Computed values

Q: What does DFT (r2SCAN) give for AuGaSeTe (I212121, No. 24) (remark: doubtful: the cell and its end members may not have kept one structure)?
A: The energy of mixing from AuGaTe2 and AuGaSe2 in the I-42d structure is 16.00 meV/atom.